DFT results

Task: estimate the r²SCAN result for a H interstitial defect (Hᵢ) in cubic In₂O₃ (charge +1, C1 symmetry, atom: the defect's H, with 1 O as neighbours).
Answer: largest eigenvalue of the on-site force-constant matrix (all other atoms held fixed) 37.8 eV/Å², self-force constant along the middle principal axis with the rest of the lattice frozen 3.87 eV/Å², smallest eigenvalue of the on-site force-constant matrix with all other atoms held fixed 2.72 eV/Å² and ΔZPE (H − D, harmonic approximation) 90 meV